We ran DFT-r2SCAN on Ni2PAs (Amm2) (ordered Amm2 structure with 50% unlike-atom pairs) (remark: doubtful: it includes the strain energy of another functional's geometry) and found that its total energy with respect to the Amm2 configuration with 39% unlike-atom pairs is -2.340 meV/atom.